First-principles data

We ran RPBE on Heusler ScNi$_2$Ga (remark: not checked against measurements) and found that its ρλ at constant λ is 8.97 ×10⁻¹⁶ Ω m².
When NaSn$_5$ in P-42$_1$m, No. 113 (relaxed using the r2SCAN functional) is calculated with PBEsol, the resistivity–mean free path product for transport along a, constant-λ approximation is 20.2 ×10⁻¹⁶ Ω m², the product of bulk resistivity and electron mean free path for current along c, with constant mean free path is 175 ×10⁻¹⁶ Ω m² and the resistivity scaling figure of merit ρλ (constant-λ approximation, from orientation-averaged σ) is 28.7 ×10⁻¹⁶ Ω m².
When Fe$_3$Al$_2$Si$_4$ in Cmcm, No. 63 (r²SCAN meta-GGA geometry, axes labelled b, c, a from longest to shortest) is calculated with HSE06, the resistivity–mean free path product for transport along a, constant-λ approximation is 9.57 ×10⁻¹⁶ Ω m², the ρ₀λ product along b (constant mean free path approximation) is 206 ×10⁻¹⁶ Ω m², the product of bulk resistivity and electron mean free path for current along c, with constant mean free path is 205 ×10⁻¹⁶ Ω m² and the resistivity scaling figure of merit ρλ (constant-λ approximation, from orientation-averaged σ) is 26.3 ×10⁻¹⁶ Ω m².
We ran RPBE on fcc gold (remark: not checked against measurements) and found that its ρλ at constant λ is 8.82 ×10⁻¹⁶ Ω m².